Calculated properties

[GGA-PBEsol] Sr2Sn, (001) film, about 10 Å thick, with Ba for the outermost Sr: ionisation energy = 2.36 eV
[HSE06] La3AgO6 (1 1 0) surface in P2/m, thickness t = 12.7 Å: ionisation energy = 6.33 eV
[vdW-DF] Rb2AgRhCl6 (1 1 0) surface in Fm-3m, thickness t = 7.0 Å: ionisation energy = 5.80 eV
[r²SCAN] In2AlBSb4 (0 1 0) surface in Cm, thickness t = 4.3 Å: ionisation energy = 5.22 eV
[GGA-PBEsol] CsRbHCl in R3m, (11-20) surface, 6.8 Å film: ionisation energy = 3.53 eV
[GAM] Hf2ZrSn2S10 in Cm, free-standing 2D crystal, thickness of 2 layers: ionisation energy = 6.66 eV
[r²SCAN] 2H-WTe2 in P63/mmc, sheet, 2 layers: ionisation energy = 4.81 eV
[MGGAC] Rb2NaRhBr6, (10-10)-oriented film, about 13 Å thick, orientation given in the ordered crystal's axes, with thallium in place of the outermost rubidium: ionisation energy = 6.61 eV
[LDA] orthorhombic calcium zirconate (0 0 1) surface, thickness t = 11.1 Å: ionisation energy = 6.25 eV
[r²SCAN+rVV10] calcium pyroniobate (Ca2Nb2O7) in C2/m, (1 1 0) face, thickness t = 5.5 Å: ionisation energy = 7.20 eV
[r²SCAN+SOC] barium thioaluminate (BaAl2S4) in P4/nbm, (1 0 0) face, thickness t = 3.8 Å: ionisation energy = 6.07 eV
[GGA-PBEsol] KHfO3 (1 1 0) surface in C2/c, thickness t = 7.7 Å: ionisation energy = 4.09 eV
[TASK] MgZn2S2Te in Imm2, (100) surface, 8.0 Å film: ionisation energy = 5.45 eV
[N12] RbCdInCl6 (11-20) surface in P312, thickness t = 6.7 Å: ionisation energy = 7.33 eV
[GGA-PBEsol] RbO4I (1 0 0) surface in I41/a, thickness t = 9.0 Å: ionisation energy = 7.13 eV
[r²SCAN] TaNO in C2/m, (001) surface, 12.8 Å film: ionisation energy = 6.28 eV
[r²SCAN] CsCNSe (0 1 0) surface in Pnma, thickness t = 6.3 Å: ionisation energy = 5.46 eV
[rVV10] scandium iodide (ScI3) in R-3, free-standing 2D crystal, thickness of 4 layers: ionisation energy = 6.20 eV
[HSE06] VTaO4 (0 1 0) surface in P21/c, thickness t = 9.4 Å: ionisation energy = 7.12 eV
[HSE06+D3(BJ)] Ti2VSn2S10 in C2/m, free-standing 2D crystal, 1-layer-thick film (remark: doubtful: this k-mesh is coarse for a metal): ionisation energy = 6.74 eV
[r²SCAN] FrNaH2 (1 0 0) surface in P4/nmm, thickness t = 4.5 Å: ionisation energy = 3.96 eV
[r²SCAN] MgCu2SiSe3Te (0 1 0) surface in Cm, thickness t = 12.2 Å: ionisation energy = 5.58 eV
[GGA-PBEsol] KGeVCl6 (11-20) surface in P312, thickness t = 13.0 Å: ionisation energy = 5.14 eV
[HSE06] KInSe (1 1 0) surface in Cmcm, thickness t = 11.8 Å: ionisation energy = 4.07 eV